| crystal | space group | case | method | remark | result |
|---|---|---|---|---|---|
| Au2InSn2Sb | R3m | V(Sb)^{0} center, 24-atom cell | HSE06 hybrid DFT | - | mean density of states in a window of roughly ±0.4 eV centred on E_F 0.342 states/eV per atom |
| Ba2Ag(10-10) surface | P-3m1 | 12.3 Å film | DFT (PBEsol) | doubtful | mean density of states in a window of roughly ±0.2 eV centred on E_F 1.015 states/eV per atom |
| LiCa2Y3S6 | C2/m | - | DFT (PBEsol) | - | bulk modulus B 72 GPa |
| ordered Zr0.8Ti0.2N | I4/m | - | r2SCAN meta-GGA | - | lattice parameter along the a axis 7.154 angstrom; lattice constant c 4.537 angstrom; ρ 6.905 g cm⁻³; nearest-neighbor distance averaged over all atoms 2.235 angstrom; minimum atomic pair distance r_min 2.221 angstrom |